Simulation summary

| formula | system | method | remark | result |
|---|---|---|---|---|
| otherwise hydrogen-covered silicon (110) surface | reaction Br* + H* → HBr(g) (recombinative desorption) at two bonded surface atoms (Si-Br and Si-H), A = 1.25 nm² per surface cell | r2SCAN+rVV10 | - | zero-point correction to the reaction energy (to the separated products) -0.09 eV |
| H-passivated In0.5Ga0.5P(001) with a 2×2 reconstruction | reaction H(g) + H* → H2(g) (abstraction by a radical) at a surface P atom, every dimer bearing a single H, lateral cell area of 1.28 nm² | r2SCAN+rVV10 | one random arrangement of the alloy | zero-point correction to the reaction energy (from the separated reactants to the separated products) 0.04 eV |
| monolayer MoS2, with one top S in 16 missing | etch step Br2(g) → Br (held as an anion, near the surface but with no covalent bond to it) + Br (on 3 Mo) (Br2 breaking its Br-Br bond), 1.40 nm² cell | r2SCAN+rVV10 | - | zero-point correction to the reaction energy (from the separated reactants to the product) 0.03 eV |
| a-SiO2 with 4.1 Si-CH3 groups/nm² | etch step (*O)2Si(CH3)2 + HF(g) + NH3(g) → (*O)2SiF(CH3) + CH4(g) + NH3(g) (HF replacing CH3, with NH3 as the proton's relay), 1.45 nm² slab cell, reaction at the Si with starting bonds of 1.64 and 1.65 Å to O and 1.84 and 1.85 Å to C, of which the 1.84 Å one is cleaved | r2SCAN+rVV10 | may include the release of crowding strain; one patch of a glass that a learned potential made; one site of one small amorphous model | zero-point correction to the reaction energy (from the separated reactants to the separated products) 0.00 eV |
| 4H-SiC (11-20) surface with the remaining sites H-covered | reaction SiHCl(g) → SiHCl* (addition to dangling bonds; one Si atom bonds to the bare site) at a bare Si atom, neighbouring C atom carrying H, lateral cell area 1.07 nm² | r2SCAN+rVV10 | - | zero-point correction to the reaction energy (from the separated reactants to the product) 0.09 eV |
| La2Si2O7 in non-crystalline form | reaction La-O + HF → La-F + H-O of one molecule with one La-O bond, one typical site with d(La–O) = 2.51 Å, CN(attacked La) = 7 O, CN(leaving O) = 1 Si + 2 La, angles at O = 97° and 136° to this bond | r2SCAN+rVV10 | a learned potential made the glass; other bonds change too; the molecule falls apart with no barrier | zero-point correction to the reaction energy (from the free gas and the empty glass) 0.11 eV |
| (110)-oriented rutile TiO2 whose chlorinated surface holds 2.6 terminal and 2.6 bridging Cl ligands per square nanometre | etch step *TiCl + HCl(g) → *TiCl-Cl + H (on 1 O) (HCl splitting its H-Cl bond), surface area of 1.15 nm² per cell | r2SCAN+rVV10 | includes the strain of a crowded layer; other bonds change too; sensitive to the slab's thickness; the product isn't quite the equation's | zero-point correction to the reaction energy (from the separated reactants to the product) 0.14 eV |
| SrTiO3(001) (tetragonal phase, SrO termination, no adsorbates) | etch step *OH + *OH → *O + H2O(g) (H2O forming from OH and a neighbouring OH; once the site has reacted with 2 HCl), surface area of 1.21 nm² per cell | r2SCAN+rVV10 | the initial surface may have a lower form | zero-point correction to the reaction energy (to the separated products) -0.10 eV |
| clean Si(001)-2×1 | reaction 2 Sb (top layer) → Sb2(g) + a dimer vacancy (desorption of a group V dimer) at the two atoms of one dimer (bare Sb and bare Sb), 2.36 nm² cell | r2SCAN+rVV10 | its electronic state is in doubt | zero-point correction to the reaction energy (to the separated products) -0.10 eV |
| amorphous Si3N4 with 4.3 NH2 and 4.3 NH per nm² | etch step (*N)2(*NH)Si(NH2) + H2O(g) → (*N)(*NH)Si(NH2)(OH) + *NH (H2O breaking the Si-N back bond (to *N)), at the Si that starts bonded to N at 1.71, N at 1.71, N at 1.81 and N at 1.85 Å, whose 1.85 Å bond breaks, 1.16 nm² cell | r2SCAN+rVV10 | its edge-sharing tetrahedra may be unusually reactive; one patch of a glass that a learned potential made; one site of one small amorphous model; the surface is metastable, as it has a lower form | zero-point correction to the reaction energy (from the separated reactants to the product) 0.15 eV |
| Ge-terminated Si(001)-(2×1), clean apart from the reaction site, with Ge as the top atomic layer | reaction SnH2* → Sn* + H2(g) (elimination from an adsorbed fragment; the group's H leaves with one of its own H atoms) bridging neighbouring atoms of two dimers in one row (Ge and Ge), A = 2.36 nm² per surface cell | r2SCAN+rVV10 | the initial surface has a lower form; the surface rearranged as it relaxed | zero-point correction to the reaction energy (to the separated products) -0.07 eV |
| bare GaN(10-10) surface | reaction Zn(C2H5)2(g) → ZnC2H5* + C2H5* (dissociative adsorption; ZnC2H5 goes to the N atom and C2H5 to the Ga atom) at two bonded surface atoms (bare Ga and bare N), A = 1.32 nm² per surface cell | r2SCAN+rVV10 | - | zero-point correction to the reaction energy (from the separated reactants to the product) 0.04 eV |
| W(110) with 3.5 F per nm² on its terrace | etch step *WF2 + *F → WF3(g) (the W is an adatom, and takes F from the terrace), 1.13 nm² cell | r2SCAN+rVV10 | the open-shell product is less sure | zero-point correction to the reaction energy (to the separated products) -0.04 eV |
| bare TiN(100) | etch step CCl4(g) → CCl3 (on 2 Ti) + Cl (on 1 Ti), where the CCl3 is held only through its Cl, with no bond from its C to the surface (CCl4 breaking its C-Cl bond), 1.16 nm² cell | r2SCAN+rVV10 | a far lower form of the product probably exists | zero-point correction to the reaction energy (from the separated reactants to the product) -0.04 eV |
| amorphous InGaZnO4 with 6.9 OH per nm² | reaction O-Hf(NMe2)3* + H2O → O-Hf(NMe2)2(OH)* + HNMe2 (co-reactant's ligand exchange; following O-H* + Hf(NMe2)4 → O-Hf(NMe2)3* + HNMe2; the grafted Hf is bonded to one O and one OH of the surface), 1.16 nm² cell | r2SCAN+rVV10 | one patch of a glass that a learned potential made; other bonds change too | zero-point correction to the reaction energy (from the separated reactants to the separated products) 0.15 eV |
| Ir(111) at a terrace loading of 3.9 F/nm² | etch step *IrF + *F → IrF2(g) (the Ir is an adatom, and takes F from the terrace), surface area of 1.02 nm² per cell | r2SCAN+rVV10 | the open-shell product is less sure | zero-point correction to the reaction energy (to the separated products) -0.02 eV |
| RuAl(110) surface carrying 9.0 F atoms per nm² on its terrace | etch step *AlF2 + *F → AlF3(g) (the Al is an adatom, and takes F from the terrace), surface area of 1.00 nm² per cell | r2SCAN+rVV10 | its electronic state is in doubt; other bonds change too; r2SCAN+rVV10's magnetism here may be an artefact | zero-point correction to the reaction energy (to the separated products) -0.02 eV |
| Al2O3 in non-crystalline form | reaction Al-O + H2 → Al-H + H-O of one molecule with one Al-O bond, attack on Al bonded to 5 O, cleaving one typical 1.79 Å bond to O that links 3 Al, at 121° and 129° to that bond | r2SCAN+rVV10 | a learned potential made the glass; other bonds change too; the attacked bond doesn't fully break | zero-point correction to the reaction energy (from the free gas and the empty glass) 0.26 eV |
| bare NiSi(010), in the setting Pnma, whose b is the shortest axis | etch step XeF2(g) → 2 F (each on 1 Si) + Xe (on 1 Ni) (XeF2 breaking its Xe-F bond), 1.13 nm² cell | r2SCAN+rVV10 | the surface is metastable, as it has a lower form | zero-point correction to the reaction energy (from the separated reactants to the product) 0.05 eV |
| clean GaAs(001)-c(4×4)β surface | reaction AsH3(g) → AsH2* + H* (dissociative adsorption) at the two atoms of one dimer (bare As and bare As), middle dimer of the dimer group, 1.28 nm² slab cell | r2SCAN+rVV10 | other bonds change too | zero-point correction to the reaction energy (from the separated reactants to the product) 0.03 eV |
| amorphous Hf2Si2O5N2 | reaction Hf-N + NH3 → Hf-NH2 + H-N of one molecule with one Hf-N bond, at one 2 Å bond picked as typical, with the attacked Hf bonded to 5 O and 1 N, and the leaving N to 2 Si and 1 Hf at angles of 100° and 139° to the bond | r2SCAN+rVV10 | a learned potential made the glass; other bonds change too; the attacked bond doesn't fully break | zero-point correction to the reaction energy (from the free gas and the empty glass) 0.15 eV |
| hydroxylated (-111) surface of monoclinic HfO2, bearing 2.3 terminal and 2.3 bridging OH groups per square nanometre | reaction O-Hf(C5H5)(NMe2)2* + O → O-Hf(C5H5)(NMe2)(NMeCH2)* + OH (hydrogen abstraction by a radical; following O-H* + HfCp(NMe2)3 → O-Hf(C5H5)(NMe2)2* + HNMe2; the grafted Hf is bonded to two O of the surface), A = 1.31 nm² per surface cell | r2SCAN+rVV10 | - | zero-point correction to the reaction energy (from the separated reactants to the separated products) -0.12 eV |
| Si4O5N2 in non-crystalline form | reaction Si-N + H2O → Si-OH + H-N of one molecule with one Si-N bond, one typical site, r(Si–N) = 1.73 Å, CN of attacked Si = 2 O + 2 N, CN of leaving N = 3 Si, θ(Si–N–Si) = 131°, 131° from the reacting bond | r2SCAN+rVV10 | a learned potential made the glass; the attacked bond doesn't fully break | zero-point correction to the reaction energy (from the free gas and the empty glass) 0.14 eV |
| fluorinated m-ZrO2(-111), F areal density 18.0 × 10¹⁴ cm⁻² | ligand transfer F* + Si(CH3)4 → CH3* + SiF(CH3)3, which hands CH3 to a top Zr atom (originally bonded to 5 F and 3 O), surface area of 1.33 nm² per cell | r2SCAN+rVV10 | other bonds change too; the product has a lower form; the starting site has a lower form; the surface is metastable, as it has a lower form | zero-point correction to the reaction energy (from the separated reactants to the separated products) 0.00 eV |